| Crystal | Symmetry | Method | Result |
|---|---|---|---|
| ZnPtO2 | Pmn21 | r²SCAN | energy of formation -1.0 eV/atom |
| (110)-oriented GeO2 surface | I4/m | r²SCAN | surface energy 0.6 J/m2 |